Computed values

crystal	system	method	remark	result
hydroxylated α-Al2O3(0001), with 15.3 bridging OH per nm²	band of the Si-O stretch of O bonded to two Al and Si (one mode per cell) at the reacting site after the step O-H* + SiCl4 → O-SiCl3* + HCl, 1.4 nm² cell	rev-vdW-DF2	such values missed their lab check in r2SCAN+rVV10; the product may have lower forms	band position (harmonic approximation) 991 cm-1
loss of one H atom from adsorbed SiH₄ to the Mo(110) surface, leaving SiH₃* and H*, at an oxygen precoverage of 8.0 atoms per nm²	lateral cell area: 1.12 nm²	harmonic transition-state theory on optB88-vdW//rev-vdW-DF2	the same calculation in rev-vdW-DF2 missed its lab check on clean surfaces' barriers; the layer rearranges into a higher form than its reference, and a lower one may exist	base-10 logarithm of the reaction probability per incident gas molecule at 300 °C, if not blocked by the layer 0.0